Simulation summary

Calculations on the recoil ejection of Al2Cl5 from the surface of hydroxylated α-Al2O3(0001), with 15.3 bridging OH per nm², then modified (OH replaced by Cl: 15.3 per nm²) (kick along the outward normal to the group Al2Cl5 as a whole, which has 2 Al-Cl bonds to the surface and whose Al lies 1.71 Å below the highest atom, 1.37 nm² cell at 0 K) with r2SCAN molecular dynamics (remark: not checked against measurements) yield an estimated outward translational kinetic energy of emitted Al3Cl9 far from the surface, given a recoil of 3.395 eV of 0.16 eV.

With HSE06 on r2SCAN+rVV10 geometries, we obtain for the antipolar Pbca phase of Hf0.5Zr0.5O2 with Er substituted on 6.25% of the cation sites and 1.56% of the O sites vacant for charge compensation (on a (111) polar-phase template at +2% epitaxial strain, in its own energetically favored orientation, one Hf15Zr15Er2O63 quasirandom configuration) (remark: not checked against measurements; 4f levels left out) a computed electronic band gap (counting any defect levels) of 5.2 eV.

With PBEsol on r2SCAN geometries, we obtain for a Nb_Al center in nickel monoaluminide (NiAl) (Pm-3m) (remark: not checked against measurements) a dissolution energy of Nb with elemental bulk Nb and Al as reference states of 1.51 eV.

Calculations on the reaction in which aqueous peracetic acid oxidizes the germanium–hydrogen bond of the Ge(GeH3)(SiH3)2-H cluster model for SiGe (oxidation by a one-step mechanism, 1 mol dm⁻³ etchant, 3 explicit water molecules added) with r2SCAN-D4/SMD//B3LYP-D4 (remark: this method missed its lab check; B3LYP-D4 and ωB97M-V disagree, so the saddle may be misplaced; ωB97M-V's barriers for Ge and SiGe are far above those from measured etch rates) yield a Gibbs energy of activation at 25 °C taken as the largest increase from the reactants or any preceding minimum of 58.6 kJ/mol and a log10 of the pseudo-first-order Eyring rate constant per bond in s⁻¹ at 25 °C and 1 mol/L etchant of 2.5.

Calculations on a gain peak (mostly the symmetric C-H stretch of CH3 bonded to N) in the infrared difference spectrum (after less before, reacting groups only, field normal to the surface, 20 cm-1 line width) of the step N-H* + Hf(NEtMe)4 → N-Hf(NEtMe)3* + HNEtMe on Si(100)-(2×1):H,NH2 (one of each per dimer, NH2 at the same end of every dimer in a row) (1.2 nm² supercell) with r2SCAN+rVV10 (remark: the product may have lower forms) yield a band position (harmonic approximation) of 2923 cm⁻¹.

Calculations on the dissociation of adsorbed Si3H8 into adsorbed SiH3SiHSiH3 and adsorbed H on the Si-terminated (011) surface of IrSi (b < a < c setting) precovered with 8.9 Cl per nm² (1.57 nm² surface supercell) with optB88-vdW//rev-vdW-DF2 (remark: not checked against measurements; the layer rearranges into a higher form than its reference, and a lower one may exist) yield a ΔrE for separately adsorbed species of -0.41 eV.

With DFT-PBEsol, we obtain for the band of the W-C stretch of C bonded to O, Ru and W (mixed with the skeletal bend at C bonded to O and W; skeletal bend at W bonded to four C and four Ru; 2 modes per cell) at the reacting site after the step W(CO)5* → W(CO)4* + CO* (earlier: W(CO)6 dissociates at its bond to CO) on pristine Ru(0001) slab (1.0 nm² supercell) (remark: such values missed their lab check in r2SCAN+rVV10; the product may have lower forms) a harmonic freq. (intensity-weighted avg.) of 468 cm⁻¹.

With RPBE, we obtain for S diffusion along the Σ9 (221)[1-10] symmetric tilt grain boundary in fcc Rh (remark: the same calculation in r2SCAN missed its lab check) a segregation energy from the energetically most favorable site in bulk rhodium (negative if exothermic) of -1.48 eV.